Simulation summary

K2TlPO4 (space group Imm2), (001) biaxial strain, ε∥ = +1.5%, ε⊥ = 0 by hybrid DFT (HSE06) => mean electron mass 0.93 m_e
PdAu5Ni4 (space group Cmmm) by hybrid DFT (HSE06) => density of states within about 0.2 eV of the Fermi level 0.222 states/eV per atom, spin polarisation near the Fermi level -10.73 %, largest spin moment on one atom 1.029 μB
Mn3Fe9Co2Ni (space group Cm) by PBEsol+DMFT => largest lasting moment of a d shell in the paramagnet 0.810 μB, largest instantaneous moment of a d shell 2.151 μB, mass enhancement of the quasiparticles 1.889
Na2TaBiS6 (space group R-3) by MACE-MPA-0 (machine-learned potential) (remark: without LO-TO splitting) => top optical phonon 354 cm-1
carbon bisulfide (space group Pnma) by HSE06+D3 => volume 29.8 Å³/atom
TaCr2B4 (space group Immm) by r2SCAN-L => density of states within about 0.2 eV of the Fermi level 0.705 states/eV per atom
C22H32Te4 (space group P-1) by DD-PBE0 => calculated band gap 1.93 eV
B2 ScRh (space group Pm-3m) by DFT (PBEsol) => reflectance at 589 nm 51.04 %, extinction coefficient at 589 nm 2.614, refractive index at 193 nm 0.916
LiCa2AgCl6 (space group R3), (0001) plane strained biaxially by +1% by AM05 => calculated smallest direct gap 3.680 eV
CaCdGa3 (space group I-4m2) by DFT (r2SCAN) => energy of formation -0.38 eV/atom
C16H22O8 (space group P-1), at p = 2 GPa by r2SCAN+D3(BJ) (remark: doubtful: two programs disagree under rVV10) => hole mass (harmonic mean over directions) 2.194 m_e
W4VB6 (space group Cmmm) by DFT (PBEsol) => energy of formation -0.51 eV/atom